Computed values

| compound | space group | case | theory | remark | result |
|---|---|---|---|---|---|
| LiCu2VSe2S2 | P2 | - | HLE16 | doubtful | mean electronic dielectric constant ε_∞ 4.570; mean long-wavelength refractive index 2.138 |
| TiAg | P-3m1 | 4 + 4 superlattice | GGA-PBEsol | - | phonon resistivity ρ_ph perpendicular to c at T = 300 K 35.92 micro-ohm cm; ρ_ph(300 K) along c 309.8 micro-ohm cm; electron-phonon coupling strength λ 0.634; electron mean free path λ (300 K) 4.951 nm |